* the gas-phase dissociative ionization e⁻ + CF3CH2CHF2 → CHF2CHCF3 + H⁺ + 2 e⁻, parent molecule: 1,1,1,3,3-pentafluoropropane: r²SCAN-D4//ωB97X-D3(BJ) thermochemical onset at 0 K 17.81 eV